{"compound": "C on Si's site near the interface of nitrided SiO2 on the polar faces of 4H-SiC", "system": "0.7 Å from interface 1 into the 4H-SiC, Si-face (0001) 4H-SiC in contact with nitrided SiO2", "method": "HISS", "remark": "one site in one model; shallow levels aren't counted", "stable charge state in the p-type limit (EF at the top of the 4H-SiC valence band) [e]": 1, "stable charge state at the CBM of 4H-SiC [e]": -2}
{"compound": "C_i near the Al2O3/4H-SiC(0001) interface", "system": "0.5 Å deep in amorphous Al2O3, counted from interface 2 (C face (000-1) of 4H-SiC), coordinated by 1 C and 3 Si at charge +2, by 2 Al, 1 C and 1 Si at charge -4", "method": "hybrid DFT (HSE06)", "remark": "one site in one model; shallow levels aren't counted; includes a wider rearrangement of the stack; involves a charge that breaks a bond of the interface's own; the defect moves or rebonds away from this site; its depth differs with its charge", "stable charge state in the p-type limit (EF at the top of the 4H-SiC valence band) [e]": 2, "stable charge state at the CBM of 4H-SiC [e]": -4}